AuZn<sub>5</sub>Ga<sub>4</sub> [R-3m] | PET-MAD-S 1.6 (machine-learned potential) | formation energy per atom 0.03 eV atom⁻¹
Ti<sub>4</sub>MoGeSi<sub>2</sub> [Imm2] | DFT-r2SCAN | formation energy per atom -0.45 eV atom⁻¹